Simulation summary

compound, space group, system, method, remark, defect formation enthalpy ΔHf [eV]
tetragonal SrLaIr4Ge4, #123, "neutral iridium on the germanium site (site 1 of 2), relative to the pure elements, supercell of 30 atoms", r²SCAN-L, doubtful: it includes the strain energy of another functional's geometry, 0.84
rhombohedral Ba4Ag2Ga, #166, "neutral barium vacancy (5-fold site), relative to the pure elements, supercell of 28 atoms", PBEsol, -, 1.37
trigonal Ti2CF2, #164, "neutral fluorine interstitial, relative to the pure elements, supercell of 35 atoms", PET-MAD-S 1.6 (machine-learned potential), doubtful: it includes the strain energy of another functional's geometry, -2.29
rhombohedral Ti2CGe, #166, "neutral germanium on the titanium site, relative to the pure elements, supercell of 28 atoms", PET-OMAD-S (machine-learned potential), -, 3.70
monoclinic In2GaBP4, #6, "neutral phosphorus vacancy (site 1 of 4), relative to the pure elements, supercell of 32 atoms", MS1, doubtful: it includes the strain energy of another functional's geometry, 0.38
tetragonal Sr2CaCu2, #127, "neutral boron interstitial, relative to the pure elements, supercell of 30 atoms", PBEsol, -, 1.09
tetragonal MgAg12Sn3, #123, "neutral magnesium on the silver site (site 2 of 5), relative to the pure elements, supercell of 32 atoms", r²SCAN-L, doubtful: it includes the strain energy of another functional's geometry, -0.41
monoclinic Rb2LaBiS4, #10, "neutral sulfur vacancy (next to 1 Bi and 2 La), relative to the pure elements, supercell of 32 atoms", r²SCAN+D4, -, 3.73
hexagonal GeSi2, #194, "neutral silicon vacancy (next to 4 Si), 36-atom supercell, Si-rich conditions", GAM, doubtful: it includes the strain energy of another functional's geometry, 3.82
rhombohedral V2Te3, #167, "neutral vanadium vacancy, 30-atom supercell, Te-rich conditions", r²SCAN, -, 0.72
cubic MgGa2, #227, "neutral gallium vacancy, 48-atom supercell, Ga-rich conditions", PBEsol, doubtful, -0.04
monoclinic InGa4AlAs6, #6, "neutral indium vacancy, relative to the pure elements, supercell of 48 atoms", vdW-DF3-opt2, doubtful: it includes the strain energy of another functional's geometry, 2.32
monoclinic CrTiTaC3, #8, "neutral tantalum vacancy (site 2 of 2), relative to the pure elements, supercell of 24 atoms", HSE06, doubtful: it includes the strain energy of another functional's geometry, 8.09
monoclinic Na2LaBiTe4, #10, "neutral lanthanum on the sodium site (site 2 of 2), relative to the pure elements, supercell of 32 atoms", r²SCAN+D4, doubtful, -0.43
tetragonal Hf2Ga2Al, #127, "neutral aluminum vacancy, relative to the pure elements, supercell of 40 atoms", PBEsol, -, 2.01
trigonal K2Pb2AsSb, #156, "neutral antimony interstitial, relative to the pure elements, supercell of 24 atoms", r²SCAN, -, 1.91
ScAuOSe, P21, "neutral O vacancy (site 1 of 2), 32-atom cell, from the pure elements", MACE-MPA-0 (machine-learned potential), -, 4.94
monoclinic Mg3Cd2Zn3O8, #8, "neutral zinc vacancy (site 2 of 3), relative to the pure elements, supercell of 32 atoms", LDA, doubtful: it includes the strain energy of another functional's geometry, 5.78
Ba3Nb4O12, Im-3m, "neutral O vacancy, 38-atom cell, from the pure elements", HSE06, doubtful: it includes the strain energy of another functional's geometry, 6.57
monoclinic La4GeAsS2, #10, "neutral germanium on the sulfur site (site 1 of 2), relative to the pure elements, supercell of 32 atoms", SevenNet-0 (machine-learned potential), -, 2.88
monoclinic In5P4Sb, #8, "neutral antimony on the indium site (site 4 of 5), relative to the pure elements, supercell of 30 atoms", LDA, doubtful: it includes the strain energy of another functional's geometry, 1.79
RbFeGaF6, P312, "neutral Rb interstitial, 27-atom cell, from the pure elements", PBEsol, -, -0.21
orthorhombic InAl3As3Sb, #38, "neutral aluminum vacancy (next to 2 As and 2 Sb), relative to the pure elements, supercell of 32 atoms", PET-OMat-S (machine-learned potential), -, 2.93
tetragonal La8As5P, #82, "neutral lanthanum vacancy (3-fold site), relative to the pure elements, supercell of 28 atoms", PET-OMAD-S (machine-learned potential), -, 1.87